Q: What does r2SCAN give for a free-standing 3.02 nm thick (111) film of ScAl (Pm-3m) (31 atomic layers, both faces Al-terminated)?
A: The relaxed interlayer spacing (layers 1 and 2 from the top) is 0.774 Å, the relaxed interlayer spacing (layers 2 and 3 from the top) is 0.908 Å and the relaxed interlayer spacing (layers 3 and 4 from the top) is 1.107 Å.

Q: What does HSE06 give for S on O's site next to a vacancy of Zn in wurtzite ZnO (P63mc) (charge -1, spin 1/2, about Cs symmetry, nucleus: O with 3 Zn at 1.89 to 1.90 Å, 3.01 Å from the atom with the most spin, mean of 2 alike) (remark: this charge is never the stable one)?
A: The net p spin on the atom (in its PAW sphere) is 0.076 electrons.

Task: estimate the rev-vdW-DF2 result for the band of the O-H stretch of hydrogen-bonded OH bonded to two Al (the higher in wavenumber of 2 such; one mode per cell) at the reacting site before the step O-SiMe3* + AlMe3 → O-AlMe2* + SiMe4 (earlier: SiMe3(NMe2) binds at O-H and loses NMe2 as HNMe2) on hydroxylated α-Al2O3(0001), with 15.3 bridging OH per nm² (1.4 nm² cell).
Answer: mean length of the stretching bonds 0.967 Å

Q: What does LAK on r²SCAN geometries give for GaP (F-43m) with In on 3.12% of the Ga sites (7.7×10²⁰ cm⁻³) (periodic array of neutral dopants, at the undoped r2SCAN lattice, no spin-orbit coupling) (remark: not checked against measurements)?
A: The number of free carriers per dopant in the host's bands is 0.00.

Task: estimate the r2SCAN result for a free-standing 2.04 nm diameter [100] nanowire of Ta (Im-3m) (60 atoms per unit cell).
Answer: density of states at the Fermi level 1.15 states/(eV atom)

Task: estimate the r²SCAN ΔSCF on r²SCAN+rVV10 geometries result for a C atom (in C4H10AlO; bonded to H, O and 2 C) of reacted AlMe2(OiPr) (split into C4H10AlO (on Ga and O) and CH3 (on Ga)) on bare β-Ga2O3(010) (coverage 0.73 per nm²) (remark: its lab check passed, but had no case like this; the surface is metastable, as it has a lower form; other products may be lower).
Answer: core-level C 1s binding energy (from the vacuum level of the adsorbate-free surface, calibrated to one measured line) 291.91 eV

Task: estimate the HSE06-D3(BJ)//r²SCAN+rVV10 with a CCSD(T) cluster correction result for the etch step (*Ge)2(*GeH)Ge(OH) + HF(g) + HF(g) → (*Ge)2(*GeH)GeF + HF(g) + H2O(g) (HF replacing OH, with a second HF as the proton's relay) on OH/H-terminated Ge(100)-(2×1) (one of each per dimer, all OH on one side of the row) (at the Ge coordinated before reaction to one O (1.80 Å) and three Ge (2.44, 2.45, 2.52 Å), the 1.80 Å bond breaking, 1.28 nm² cell) (remark: r2SCAN+rVV10 missed its lab check on barriers).
Answer: activation barrier (from the adsorbed state) 0.80 eV, transition-state energy (relative to the separated reactants) -0.65 eV, reverse barrier (from the adsorbed products) 0.42 eV and overall barrier (largest rise from any state to a later one, desorption included) 1.25 eV

Q: What does PBEsol ΔSCF on r²SCAN+rVV10 geometries give for an N atom (bonded to 2 C and Zr, and to Si of the surface; one of 3 alike) of intact adsorbed ZrCp(NMe2)3 on bare (0001) face of beta-Si3N4 (adsorbed at an areal density of 0.67/nm²) (remark: its lab check passed, but had no case like this; the surface is metastable, as it has a lower form; partly dissociated, with a bond stretched by over 18%)?
A: The core-level N 1s binding energy (from the vacuum level of the adsorbate-free surface, calibrated to one measured line) is 404.77 eV and the core-level N 1s binding-energy shift (relative to the substrate's own line) is 1.95 eV.

Q: What does ωB97M-V/SMD//B3LYP-D4 give for the aqueous cleavage of the Si-O bond of SiH(CH3)2-OSiH3 (a cluster model of a silylated oxide or low-k film) by HF (3 further explicit waters, etchant at 1 mol/L, associative path) (remark: this method missed its lab check)?
A: The electronic energy of the reactant complex relative to the separated reactants is -20.8 kJ/mol, the electronic energy of the first transition state relative to the separated reactants (Si-F forms and 2 H transfers) is 26.2 kJ/mol, the electronic energy of the intermediate relative to the separated reactants (adduct) is 22.3 kJ/mol, the electronic energy of the second transition state relative to the separated reactants (Si-O breaks and 2 H transfers) is 29.0 kJ/mol and the electronic energy of the product complex relative to the separated reactants is -31.7 kJ/mol.

Task: estimate the r²SCAN molecular dynamics result for one impact of a neutral 50 eV Ar atom on adsorbate-free Cu(111) (target at 0 K, bombarded at 55° to the normal, line of incidence 1.26 and 0.38 Å from two Cu atoms in the top surface plane) (remark: one trajectory, not a mean).
Answer: kinetic energy of the atoms that stay (at the run's end, after 196 fs) 5.10 eV, gain in potential energy (at the run's end, after 196 fs) 3.50 eV and energy carried off by the damping that stands for the surrounding solid (at the run's end, after 196 fs) 7.40 eV

Q: What does DD-PBE0 on HSE06 geometries give for a defect pair of substitutional Ta on the Hf site and substitutional Sc on the Hf site in monoclinic HfO2 (P21/c) (charge +1, spin 1/2, about C1 symmetry, nucleus: Ta with 7 O at 1.94 to 2.23 Å, part of the defect, 5.35 Å from the atom with the most spin)?
A: The net spin on the atom (in its Voronoi cell) is 0.000 electrons.

Task: estimate the HSE06 result for nitrogen vacancy near the interface of (0001)-oriented GaN with HfO2 (4.1 Å into GaN from interface 1, Ga-face GaN (0001) / HfO2, 4-fold Ga coordination) (remark: one site in one model; a metastable level; this method missed its lab check).
Answer: vertical level above valence band of GaN (charge +3 to +2) 1.62 eV, relaxation energy after the vertical transition (charge +3 to +2) 1.00 eV, vertical level above valence band of GaN (charge +2 to +3) -0.26 eV, relaxation energy after the vertical transition (charge +2 to +3) 0.89 eV and mass-weighted displacement ΔQ between the charge states (+3/+2) 4.1 amu^½ Å

Q: What does r2SCAN give for interstitial O near the interface of amorphous Al2O3 on amorphous InGaZn4O7 (4.4 Å into the amorphous Al2O3 from interface 1, bonded to 3 Al at charge +2, bonded to 4 Al at charge -2, Fermi level at the VBM of amorphous InGaZn4O7, against O2 molecules) (remark: one site in one model; not checked against measurements)?
A: The formation energy (charge -2) is 1.94 eV.

Task: estimate the G0W0@ωB97X-D3(BJ)//ωB97X-D3(BJ) result for gaseous SH(NEt2) (name: (diethylamido)hydridosulfur).
Answer: binding energy of occupied level 13 (counted from the highest, with levels of like energy grouped) 19.3 eV

Task: estimate the harmonic transition-state theory on RPBE//rev-vdW-DF2 result for the reaction SiH2Cl2* → SiHCl2* + H* on Si-terminated CoSi2(111) precovered with 2.7 Me-amd per nm² (1.49 nm² cell, Me-amd: N,N'-dimethylacetamidinate) (remark: the layer has a lower arrangement that the search missed; the reactant is unbound in this method, so this means little).
Answer: log10 of the forward rate constant in s⁻¹ (200 °C) 8.2, log10 of the forward rate constant in s⁻¹ (300 °C) 8.9 and log10 of the forward rate constant in s⁻¹ (400 °C) 9.4

Task: estimate the r²SCAN ΔSCF result for an O atom (neighbours Zn at 1.94 Å (which has 4 O), Zn at 1.98 Å (4 O), Zn at 2.02 Å (4 O), In at 2.13 Å (4 O); 2.59 Å from the defect) at an O vacancy holding two H (charge 0; as two H on metals; the missing O was bonded to 1 In and 3 Zn; nearest metals Zn at 1.8 Å, In at 1.8 Å, Zn at 2.2 Å, Zn at 2.7 Å and In at 3.2 Å) in amorphous ternary oxide containing indium and zinc in a mole ratio of 1 to 2 (remark: not checked against measurements; a learned potential made the glass).
Answer: core-level O 1s binding-energy shift (relative to its element's mean in the defect-free film) 0.03 eV

Task: estimate the RPBE on r²SCAN geometries result for Zr migration by the vacancy mechanism in NbN (P-6m2) (on Nb's site, paired with a vacancy of Nb, rich limits set by the pure elements or spontaneous vacancies, ignoring other compounds) (remark: the same calculation in r2SCAN missed its lab check; diffusion in real samples may be far faster).
Answer: activation energy of diffusion with equilibrium vacancies (Nb-rich) 5.66 eV and activation energy of diffusion with equilibrium vacancies (N-rich) 3.75 eV

Q: What does r²SCAN molecular dynamics give for the recoil ejection of In from the surface of bare InP(110) slab (PKA: In with 3 In–P bonds to the surface, depth from topmost atom: 0.64 Å, E_PKA = 6.812 eV, direction: outward normal, cell: 1.47 nm², temperature: 0 K, one trajectory)?
A: The rise of the In (at 139.29 fs) is 3.54 Å, the rise of the In (at 168.51 fs) is 4.07 Å, the rise of the In (at 197.73 fs) is 4.52 Å and the rise of the In (at 235.29 fs) is 5.03 Å.

Task: estimate the HSE06 result for a vacancy of Si in ZrSiO4 (I41/amd) (charge 0, spin 1, about C1 symmetry, nucleus: Zr with 8 O at 2.03 to 2.46 Å, 3.39 Å from the atom with the most spin) (remark: a lower, rearranged state exists; the state is in doubt; the isotropic part is numerically unsure by about 3 MHz; the isotropic part lacks core polarization).
Answer: isotropic ⁹¹Zr hyperfine coupling a -2.92 MHz

Task: estimate the r²SCAN with semicore states result for an O atom (bonded to 2 Ga and 1 Zn at 1.81 to 1.96 Å) in amorphous phase of In-Ga-Zn-O with 3:2:1 cation stoichiometry (pristine, quenched model 7) (remark: such values missed their lab check; a learned potential made the glass).
Answer: quadrupole coupling C_Q of ¹⁷O 5.55 MHz

Q: What does r²SCAN+rVV10 give for the reaction GeCl3* → GeCl2* + Cl* (decomposition of an adsorbed fragment; the group's Cl moves to a surface Si atom that is two bonds from its site, and its Ge atom bonds to a surface Si atom that is two bonds from its site) at the two atoms of one dimer (Si-GeCl3 and Si-Cl) on otherwise clean Si(001)-2×1 (2.36 nm² cell) (remark: not checked against measurements; the path was followed in a higher electronic state; the surface rearranged as it relaxed)?
A: The reaction energy is -1.12 eV.

Task: estimate the transition-state theory on r²SCAN+rVV10 result for a single Fe adatom on a MoSe2 monolayer (remark: this method missed its lab check on barriers; assumes that the spin changes freely along the path).
Answer: rate per path of hopping in the easiest direction (25 °C) 1000 s⁻¹, rate per path of hopping in the easiest direction (100 °C) 120000 s⁻¹, rate per path of hopping in the easiest direction (250 °C) 2.6e+07 s⁻¹ and rate per path of hopping in the easiest direction (400 °C) 5.2e+08 s⁻¹

Task: estimate the HSE06 on r²SCAN geometries result for an O atom (bonded to 2 In and 1 Ga; 1.76 Å from the defect) at interstitial H (charge +1; as a hydroxyl; nearest metals Zn at 2.4 Å, Zn at 2.4 Å, Zn at 2.7 Å, In at 2.8 Å and Ga at 2.9 Å) in InGaZnO4 in a low-density amorphous state at 5.24 g/cm³ (remark: such values missed their lab check; a learned potential made the glass; includes a lasting rearrangement of the glass).
Answer: quadrupole coupling C_Q of ¹⁷O -3.53 MHz

Q: What does r²SCAN ΔSCF on r²SCAN+rVV10 geometries give for a Br atom (in Br4Ti; bonded to Ti, and to Mo of the surface; one of 2 alike) of reacted TiBr4 (split into Br2Ti (on Mo) and 2 × Br (on Mo)) on bare Mo(110) slab (adsorbed at an areal density of 0.89/nm²) (remark: its lab check passed, but had no case like this; other products may be lower)?
A: The core-level Br 3d5/2 binding energy (from the Fermi level, calibrated to one measured line) is 69.35 eV.